{"compound": "LaNiReO6", "space_group": "P21/m", "method": "PBEsol", "calculated density [g/cm³]": 7.10}
{"compound": "YFeN2", "space_group": "I-42d", "method": "r2SCAN+rVV10", "calculated density [g/cm³]": 5.50, "energy above the lowest-energy combination of other phases [meV atom⁻¹]": 220, "cohesive energy E_c [eV atom⁻¹]": 5.60}